Calculations on tetragonal BaTiPb$_2$O$_6$ (P4mm, tetragonal) with r2SCAN yield an enthalpy of formation of -2.24 eV/atom.